First-principles data

low-density amorphous structure of InGaZnO4 at 4.75 grams per cubic centimetre, Ga atom (bonded to 4 O; 3.38 Å from the defect) at an O vacancy holding one H (charge +1; as H on metal; the missing O was bonded to 1 In, 1 Ga and 1 Zn; nearest metals In at 2.0 Å, Zn at 2.0 Å, Ga at 3.4 Å, In at 3.6 Å and Zn at 4.1 Å) by LAK on r2SCAN geometries (remark: such values missed their lab check; a learned potential made the glass) => quadrupole coupling C_Q of ⁷¹Ga -26.1 MHz